Compound & Space group & Case & Theory & Result \\
\hline
Al₂GaIn₅O₁₂ & P1, #1 & (100)-plane biaxial strain: +2% & PET-OMAD-S (machine-learned potential) & mean atomic volume 12 A^3/atom \\
LiRh₂Zr & P4/mmm, #123 & - & HSE & ΔEf -0.8 eV/atom \\
Al₄N₃P & Pm, #6 & (001)-plane biaxial strain: -1.5% & HSE & mean atomic volume 12 A^3/atom \\
CdCu & Pnma, #62 & same cell size and shape as PdCd & LDA & density of states within about 0.2 eV of the Fermi energy 0.319 states/eV per atom \\
Ni2In-type GaPtMn & - & - & GGA-PBEsol & ΔEf -0.4 eV/atom \\
PdSnF6 & R-3 & +1.5% biaxial strain in the (0001) plane, other dimensions held & rSCAN & density of states within about 0.2 eV of the Fermi energy 0.850 states/eV per atom \\
PbS₂ & I4/mcm, #140 & uniaxial strain ∥ [100]: +3.6% & r²SCAN & calculated electronic band gap 0.3 eV \\
Pt₄S₅Te₃ & P3m1, #156 & - & r2SCAN+rVV10 & density of states within about 0.4 eV of the Fermi energy 0.213 states/eV per atom \\